With rev-vdW-DF2, we obtain for the reaction Al(EtCp)* → Al* + (EtCp)* on Al/Ru-terminated RuAl(110) (remark: this method missed its lab check; the barrier may be too low, as DFT didn't follow the whole path; DFT didn't follow the whole path) an E_TS − E_IS, with the adsorbed reactant as initial state of 0.54 eV and an apparent activation barrier, referenced to the gas-phase reactant of -2.69 eV. With RPBE//rev-vdW-DF2, we obtain for cyclo[CCCH2CH2CCHCH2CH]_ads → cyclo[CCCH2CH2CCCH2CH]_ads + H_ads at the iridium (100) surface an E_TS − E_IS, with the adsorbed reactant as initial state of 0.23 eV. With RPBE//rev-vdW-DF2, we obtain for the reaction Ru(C2H5)Cp(CO)2* → Ru(C2H5)(CO)2* + (Cp)* on Ru(0001) precovered with 3.8 NH per nm² (A = 1.59 nm²) (remark: DFT didn't follow the whole path; the reactant is unbound in this method, so this means little) an E_TS − E_IS, with the adsorbed reactant as initial state of 0.64 eV. Calculations on the surface reaction Mo(HBr)(NH2)Br(ads) → Mo(NH2)Br(ads) + HBr(ads) on Mo/N-terminated β-Mo2N(001) with RPBE//rev-vdW-DF2 yield an E_TS − E_IS, with the adsorbed reactant as initial state of 0.14 eV. Calculations on the reaction CH3OH* → CH2OH* + H* on Rh(111) precovered with 1.3 acac per nm² (1.57 nm² cell, acac: acetylacetonate) with optB88-vdW//rev-vdW-DF2 (remark: the same calculation in rev-vdW-DF2 missed its lab check on clean surfaces' barriers) yield an E_TS − E_IS, with the adsorbed reactant as initial state of 0.76 eV and a reverse barrier height, E_b,rev, from products at infinite separation on the surface of 0.64 eV. Calculations on the reaction Mo(CH2CHCH2)Cp(CO)2* → Mo(CH2CHCH2)(CO)2* + (Cp)* on Mo(110) precovered with 1.1 (Cp) per nm² (A = 1.75 nm²) with optB88-vdW//rev-vdW-DF2 (remark: the same calculation in rev-vdW-DF2 missed its lab check on clean surfaces' barriers; it may split as it lands; the saddle has no imaginary mode on a rigid slab; a lower path may have been missed; DFT didn't follow the whole path) yield an E_TS − E_IS, with the adsorbed reactant as initial state of 1.88 eV. Calculations on the reaction Al(dmap)I* → AlI* + dmap* on Al/Cu-terminated η2-CuAl(001) (axes b < c < a) (dmap: 1-dimethylamino-2-propoxide) with optB88-vdW//rev-vdW-DF2 (remark: the same calculation in rev-vdW-DF2 missed its lab check; DFT didn't follow the whole path) yield an E_TS − E_IS, with the adsorbed reactant as initial state of 1.03 eV. Calculations on the reaction Si2H6* → 2 SiH3* on Si-terminated tetragonal WSi2(112) precovered with 4.8 CH3 per nm² (A = 1.24 nm²) with RPBE//rev-vdW-DF2 (remark: the barrier may be too high, as the path starts above the reactants' lowest state; the layer rearranges into a higher form than its reference, and a lower one may exist; the reactant is unbound in this method, so this means little) yield an E_TS − E_IS, with the adsorbed reactant as initial state of 2.68 eV. With rev-vdW-DF2, we obtain for the reaction CH3NH2* → CH3* + NH2* on Al-terminated Ni2Al3(10-11) (remark: this method missed its lab check) an E_TS − E_IS, with the adsorbed reactant as initial state of 1.70 eV and an apparent activation barrier, referenced to the gas-phase reactant of 0.39 eV. With r²SCAN+rVV10//rev-vdW-DF2, we obtain for the dissociation of adsorbed Ta(CH3)2(NH)Cl2 to adsorbed Ta(CH3)(NH)Cl2 and CH3 on N-terminated ε-TaN(10-11) (remark: the same calculation in rev-vdW-DF2 missed its lab check) an E_TS − E_IS, with the adsorbed reactant as initial state of 0.76 eV. Calculations on the reaction ScCp2Cl* → Sc(cyclo[CCHCHCHCH])CpCl* + H* on Sc/Si-terminated ScSi(010) (axes c < a < b) with RPBE//rev-vdW-DF2 yield an E_TS − E_IS, with the adsorbed reactant as initial state of 0.74 eV and an apparent activation barrier, referenced to the gas-phase reactant of 0.08 eV. Calculations on the reaction CoH(PF3)4* → CoH(PF3)3* + PF3* on Co/Si-terminated CoSi(100) precovered with 5.1 CH3 per nm² (A = 1.56 nm²) with r²SCAN+rVV10//rev-vdW-DF2 (remark: the same calculation in rev-vdW-DF2 missed its lab check on clean surfaces' barriers; it may split as it lands; only an estimate, as no saddle converged; the slab's lower magnetic state isn't used) yield an E_TS − E_IS, with the adsorbed reactant as initial state of 1.56 eV. Calculations on the reaction Si2Cl6* → 2 SiCl3* on Si-terminated Mo3Si(110) precovered with 5.9 Br per nm² (A = 1.35 nm²) with rev-vdW-DF2 (remark: this method missed its lab check on clean surfaces' barriers; the layer rearranges into a higher form than its reference, and a lower one may exist; a lower path may have been missed; further bonds break past the saddle) yield an E_TS − E_IS, with the adsorbed reactant as initial state of 2.35 eV and an apparent activation barrier, referenced to the gas-phase reactant of 1.94 eV. Calculations on dissociation of adsorbed CH2CC into CHCC* and H* on Al-terminated NiAl(100) with RPBE//rev-vdW-DF2 yield an E_TS − E_IS, with the adsorbed reactant as initial state of 1.38 eV. Calculations on *CHCNH2 → *CHCNH + *H on the Co/Si-terminated CoSi2(110) facet with r²SCAN+rVV10//rev-vdW-DF2 (remark: the same calculation in rev-vdW-DF2 missed its lab check) yield an E_TS − E_IS, with the adsorbed reactant as initial state of 1.52 eV and an apparent activation barrier, referenced to the gas-phase reactant of -1.77 eV. Calculations on the surface reaction HN(CH3)2_ads → N(CH3)2_ads + H_ads on NiSi(010) terminated by both Ni and Si atoms (axis convention b < a < c) with optB88-vdW//rev-vdW-DF2 (remark: the same calculation in rev-vdW-DF2 missed its lab check) yield an E_TS − E_IS, with the adsorbed reactant as initial state of 0.61 eV and an apparent activation barrier, referenced to the gas-phase reactant of -0.85 eV.